We ran PBEsol + Landauer transport on the Ta-terminated rock-salt TaN(111) / hcp Ru(0001) junction (listed from the bottom up, matched at 3:4 surface cells, strained by up to 0.2%, each crystal's close-packed rows turned from the last one's by 30°) (remark: the same calculation in r2SCAN missed its lab check on sharp joins of pure metals; an idealized interface) and found that its specific resistance is 0.871 fΩ m², its mean electron reflection probability (incident from the lower TaN) is 59.5 %, its mean electron reflection probability (incident from the upper Ru) is 59.0 % and its Landauer conductance per area is 0.6807 ×10¹⁵ S/m².
When the bcc Ta(110)/fcc Rh(111) interface (layers listed bottom to top, 9:11 commensurate supercell, up to 0.3% strain, close-packed directions misaligned by 5° between successive crystals) is calculated with PBEsol with spin–orbit coupling + Landauer transport (remark: the same calculation in r2SCAN missed its lab check; an idealized interface), the specific resistance is 0.805 fΩ m², the mean electron reflection probability (incident from the lower Ta) is 56.8 %, the mean electron reflection probability (incident from the upper Rh) is 64.8 % and the Landauer conductance per area is 0.7546 ×10¹⁵ S/m².
When the (221)[11̄0] symmetric tilt GB in C11b-structure MoSi₂ is calculated with r2SCAN + Landauer transport (remark: this method missed its lab check on pure metals' clean boundaries; sensitive to the cell, as the crystal has few channels), the specific resistance is 25.5 fΩ m², the mean electron reflection probability is 74.8 % and the Landauer conductance per area is 0.02938 ×10¹⁵ S/m².
We ran LAK + Landauer transport on the CsCl-type NiAl(110) / one sheet of 2H-MoS2 / CsCl-type NiAl(110) junction (from the bottom layer upward, supercells of 9:12:9 surface cells, maximum applied strain 1.7%, layer-to-layer rotations of 14° then 14° in the close-packed rows, zigzag rows for the sheet) (remark: the same calculation in r2SCAN missed its lab check on sharp joins of pure metals; an idealized interface) and found that its specific resistance is 2.68 fΩ m², its mean electron reflection probability is 73.4 % and its Landauer conductance per area is 0.2742 ×10¹⁵ S/m².
When the Σ39 (752)[-111] symmetric tilt grain boundary in bcc W is calculated with r2SCAN + Landauer transport (remark: this method missed its lab check), the specific resistance is 1.36 fΩ m², the mean electron reflection probability is 53.0 % and the Landauer conductance per area is 0.3887 ×10¹⁵ S/m².
We ran r2SCAN + Landauer transport on the (102) twin boundary of C54-structured TiSi₂ (a < b < c setting) (remark: this method missed its lab check on pure metals' clean boundaries) and found that its specific resistance is 1.70 fΩ m², its mean electron reflection probability is 50.9 % and its Landauer conductance per area is 0.2989 ×10¹⁵ S/m².
We ran LAK + Landauer transport on the (0 0 1̄)//(0 2 3̄) asymmetric boundary (42°) in FeB-structured TiSi (remark: the same calculation in r2SCAN missed its lab check on pure metals' clean boundaries; sensitive to the cell, as the crystal has few channels) and found that its specific resistance is 8.59 fΩ m², its mean electron reflection probability (incident from the (0 0 -1) grain) is 65.6 %, its mean electron reflection probability (incident from the (0 2 -3) grain) is 67.3 % and its Landauer conductance per area is 0.07735 ×10¹⁵ S/m².
When the hcp Ru(0001) / 3 atomic planes of Ta-terminated rock-salt TaN(111) / CsCl-type NiAl(110) junction (stacking sequence from the bottom, 21:16:11 surface-cell match, coherency strain at most 2.9%, relative azimuthal rotation of close-packed rows between neighbours 11° then 11°) is calculated with r2SCAN + Landauer transport (remark: this method missed its lab check on sharp joins of pure metals; an idealized interface), the specific resistance is 1.48 fΩ m², the mean electron reflection probability (incident from the lower Ru) is 74.1 %, the mean electron reflection probability (incident from the upper NiAl) is 56.7 % and the Landauer conductance per area is 0.4417 ×10¹⁵ S/m².
We ran PBEsol + Landauer transport on the Σ21 (541)[-111] symmetric tilt grain boundary in CsCl-type NiAl (remark: the same calculation in r2SCAN missed its lab check on pure metals' clean boundaries) and found that its specific resistance is 0.610 fΩ m², its mean electron reflection probability is 38.9 % and its Landauer conductance per area is 0.6377 ×10¹⁵ S/m².
When C11b-WSi₂ (212) twin is calculated with r2SCAN + Landauer transport (remark: this method missed its lab check on pure metals' clean boundaries; sensitive to the cell, as the crystal has few channels; may not be converged), the specific resistance is 15.3 fΩ m², the mean electron reflection probability is 68.7 % and the Landauer conductance per area is 0.04498 ×10¹⁵ S/m².
When the L12 Al3Sc(111) / 4 atomic planes of rock-salt TiN(001) / L12 Al3Sc(111) junction (listed from the bottom up, matched at 3:10:3 surface cells, strained by up to 2.3%, close-packed rows parallel, the two leads aligned) is calculated with LAK + Landauer transport (remark: the same calculation in r2SCAN missed its lab check on sharp joins of pure metals; an idealized interface), the specific resistance is 4.76 fΩ m², the mean electron reflection probability is 72.1 % and the Landauer conductance per area is 0.1513 ×10¹⁵ S/m².
We ran r2SCAN + Landauer transport on the Σ17 (334)[1-10] symmetric tilt grain boundary in bcc Ta (remark: this method missed its lab check; may include another fault beside the boundary; a lower structure may exist; may not be converged) and found that its specific resistance is 0.657 fΩ m², its mean electron reflection probability is 53.0 % and its Landauer conductance per area is 0.8073 ×10¹⁵ S/m².
We ran PBEsol + Landauer transport on the (112̄0) twin interface in WC-type TaN (remark: the same calculation in r2SCAN missed its lab check on pure metals' clean boundaries; sensitive to the cell, as the crystal has few channels) and found that its specific resistance is 111 fΩ m², its mean electron reflection probability is 83.4 % and its Landauer conductance per area is 0.007543 ×10¹⁵ S/m².
We ran r2SCAN + Landauer transport on the (213̄4) twin interface in WC-type MoP (remark: this method missed its lab check on pure metals' clean boundaries) and found that its specific resistance is 1.84 fΩ m², its mean electron reflection probability is 56.7 % and its Landauer conductance per area is 0.3087 ×10¹⁵ S/m².
When the Σ3 (111)[1-10] symmetric tilt grain boundary in bcc Mo is calculated with r2SCAN + Landauer transport (remark: this method missed its lab check), the specific resistance is 0.785 fΩ m², the mean electron reflection probability is 48.7 % and the Landauer conductance per area is 0.6212 ×10¹⁵ S/m².
When the hcp Ru(0001) / 7.3 N atoms per nm² / CsCl-type NiAl(110) junction (lowest layer listed first, 13 and 7 surface cells matched, strain within 1.1%, close-packed rows parallel) is calculated with PBEsol + Landauer transport (remark: the same calculation in r2SCAN missed its lab check on sharp joins of pure metals; an idealized interface; a lower structure may exist), the specific resistance is 1.51 fΩ m², the mean electron reflection probability (incident from the lower Ru) is 74.1 %, the mean electron reflection probability (incident from the upper NiAl) is 57.8 % and the Landauer conductance per area is 0.4356 ×10¹⁵ S/m².
When the Σ73 (830)[001] symmetric tilt grain boundary in fcc Cu is calculated with LAK + Landauer transport (remark: the same calculation in r2SCAN missed its lab check), the specific resistance is 0.158 fΩ m², the mean electron reflection probability is 15.4 % and the Landauer conductance per area is 0.9693 ×10¹⁵ S/m².
When the Σ3 (112)[1-10] symmetric tilt grain boundary in CsCl-type IrAl is calculated with LAK + Landauer transport (remark: the same calculation in r2SCAN missed its lab check on pure metals' clean boundaries), the specific resistance is 3.23 fΩ m², the mean electron reflection probability is 47.7 % and the Landauer conductance per area is 0.1480 ×10¹⁵ S/m².
We ran r2SCAN + Landauer transport on the fcc Ir(111) / 12.1 Cl atoms per nm² / fcc Ir(111) junction (listed from the bottom up, close-packed rows parallel, the two leads twinned) (remark: this method missed its lab check on sharp joins of pure metals; an idealized interface; tunneling, so only an order of magnitude) and found that its specific resistance is 103 fΩ m², its mean electron reflection probability is 99.5 % and its Landauer conductance per area is 0.009685 ×10¹⁵ S/m².
We ran r2SCAN + Landauer transport on the Σ17 (410)[001] symmetric tilt grain boundary in bcc Nb (remark: this method missed its lab check; may depend on the cell's size) and found that its specific resistance is 0.537 fΩ m², its mean electron reflection probability is 50.9 % and its Landauer conductance per area is 0.9479 ×10¹⁵ S/m².
We ran PBEsol + Landauer transport on the bcc W(110) / C2/m CuAl(010) junction (layers listed bottom to top, 19:2 commensurate supercell, up to 0.4% strain, close-packed directions misaligned by 2° between successive crystals) (remark: the same calculation in r2SCAN missed its lab check on sharp joins of pure metals; an idealized interface) and found that its specific resistance is 2.65 fΩ m², its mean electron reflection probability (incident from the lower W) is 72.1 %, its mean electron reflection probability (incident from the upper CuAl) is 60.8 % and its Landauer conductance per area is 0.2505 ×10¹⁵ S/m².
When N at 12.3 atoms per nm² sandwiched between hcp Ru(0001) leads (stack order bottom → top, close-packed rows ∥) is calculated with PBEsol + Landauer transport (remark: the same calculation in r2SCAN missed its lab check on sharp joins of pure metals; an idealized interface), the specific resistance is 1.08 fΩ m², the mean electron reflection probability is 64.6 % and the Landauer conductance per area is 0.5988 ×10¹⁵ S/m².
When the hcp Ru(0001) / N-terminated NaCl-structure TiN(111) / hcp Ru(0001) heterostructure, the TiN being 3 atomic planes thick (stacking sequence from the bottom, 9:7:9 surface-cell match, coherency strain at most 1.6%, relative azimuthal rotation of close-packed rows between neighbours 19° then 19°) is calculated with LAK + Landauer transport (remark: the same calculation in r2SCAN missed its lab check on sharp joins of pure metals; an idealized interface), the specific resistance is 3.44 fΩ m², the mean electron reflection probability is 85.5 % and the Landauer conductance per area is 0.2484 ×10¹⁵ S/m².
We ran PBEsol + Landauer transport on the Σ41 (540)[001] symmetric tilt grain boundary in CsCl-type RuAl (remark: the same calculation in r2SCAN missed its lab check on pure metals' clean boundaries; a lower structure may exist; may depend on the cell's size; its magnetic state is unsure) and found that its specific resistance is 0.543 fΩ m², its mean electron reflection probability is 42.5 % and its Landauer conductance per area is 0.7838 ×10¹⁵ S/m².
We ran r2SCAN + Landauer transport on the Σ65 (810)[001] symmetric tilt grain boundary in fcc Rh (remark: this method missed its lab check) and found that its specific resistance is 0.231 fΩ m², its mean electron reflection probability is 35.5 % and its Landauer conductance per area is 1.532 ×10¹⁵ S/m².
We ran LAK + Landauer transport on the hcp Ru(0001) / about 10 Å of melt-quenched TaN / fcc Cu(111) junction (the lowest in energy of 3 small samples, listed from the bottom up, matched at 12:13 surface cells, strained by up to 1.4%, each crystal's close-packed rows turned from the last one's by 16°) (remark: the same calculation in r2SCAN missed its lab check on sharp joins of pure metals; a learned potential made the glass) and found that its specific resistance is 4.98 fΩ m², its mean electron reflection probability (incident from the lower Ru) is 89.9 %, its mean electron reflection probability (incident from the upper Cu) is 84.3 % and its Landauer conductance per area is 0.1748 ×10¹⁵ S/m².
We ran LAK + Landauer transport on the asymmetric 76° grain boundary (-1 -5 2)/(-1 1 0) in C49 ZrSi2 (remark: the same calculation in r2SCAN missed its lab check on pure metals' clean boundaries) and found that its specific resistance is 4.50 fΩ m², its mean electron reflection probability (incident from the (-1 -5 2) grain) is 60.7 %, its mean electron reflection probability (incident from the (-1 1 0) grain) is 57.7 % and its Landauer conductance per area is 0.1316 ×10¹⁵ S/m².
When the Σ17 (223)[1-10] symmetric tilt grain boundary in rock-salt TiC is calculated with LAK + Landauer transport (remark: the same calculation in r2SCAN missed its lab check on pure metals' clean boundaries; a lower structure may exist), the specific resistance is 11.1 fΩ m², the mean electron reflection probability is 78.7 % and the Landauer conductance per area is 0.07120 ×10¹⁵ S/m².
When the Σ37 (743)[-111] symmetric tilt grain boundary in CsCl-type RhAl is calculated with LAK + Landauer transport (remark: the same calculation in r2SCAN missed its lab check on pure metals' clean boundaries; may depend on the cell's size), the specific resistance is 3.00 fΩ m², the mean electron reflection probability is 55.3 % and the Landauer conductance per area is 0.1842 ×10¹⁵ S/m².
We ran LAK + Landauer transport on the bcc Mo(110) / Ti-terminated Mn5Si3-type Ti5Si3(10-10) junction (listed from the bottom up, matched at 11:2 surface cells, strained by up to 1.1%, each crystal's close-packed rows turned from the last one's by 8°) (remark: the same calculation in r2SCAN missed its lab check on sharp joins of pure metals; an idealized interface) and found that its specific resistance is 3.22 fΩ m², its mean electron reflection probability (incident from the lower Mo) is 83.5 %, its mean electron reflection probability (incident from the upper Ti5Si3) is 34.8 % and its Landauer conductance per area is 0.1839 ×10¹⁵ S/m².
When the fcc Cu(111) / Hf-terminated CuAl2-type Hf2Si(110) junction (layers listed bottom to top, 13:3 commensurate supercell, up to 0.9% strain, close-packed directions misaligned by 11° between successive crystals) is calculated with PBEsol with spin–orbit coupling + Landauer transport (remark: the same calculation in r2SCAN missed its lab check on sharp joins of pure metals; an idealized interface), the specific resistance is 3.66 fΩ m², the mean electron reflection probability (incident from the lower Cu) is 84.5 %, the mean electron reflection probability (incident from the upper Hf2Si) is 42.5 % and the Landauer conductance per area is 0.1732 ×10¹⁵ S/m².
We ran LAK + Landauer transport on the bcc Mo(110) / 7 atomic planes of N-terminated rock-salt TiN(111) / bcc Mo(110) junction (listed from the bottom up, matched at 10:9:10 surface cells, strained by up to 0.9%, close-packed rows parallel) (remark: the same calculation in r2SCAN missed its lab check on sharp joins of pure metals; an idealized interface) and found that its specific resistance is 2.46 fΩ m², its mean electron reflection probability is 73.1 % and its Landauer conductance per area is 0.2969 ×10¹⁵ S/m².